## bare monoclinic HfO2(-111), F atom (in F5W; bonded to W; 1.9 Å above the adsorbate-free surface's top heavy atom; one of 2 alike) of the adsorbed product of the step WF6 → WF5* + F*, coverage 0.76 per nm²
r2SCAN ΔSCF on r2SCAN+rVV10 geometries results
remark: not checked against measurements; the product may have lower forms
initial-state contribution to the F 1s core-level shift relative to F bonded to W in gas-phase WF6: -1.30 eV